rhombohedral CuRb₂Cs₃SbP in R3m was studied in HSE06 hybrid DFT, where its calculated energy gap equals 1.58 eV.

monoclinic Ga₄TeS₃ in Pm (+1.12% shear strain between [100] and [010]) was studied in HSE06+D3, where its calculated energy gap equals 2.02 eV.

Within GGA-PBEsol, triclinic scandium silver tin selenide ScAgSn₂Se₄ in P1̄ (P-1 order) is found to have a calculated energy gap of 0.22 eV.

FePtZnCu in I-4m2 was studied in GGA-PBEsol, where its calculated energy gap equals 0.00 eV.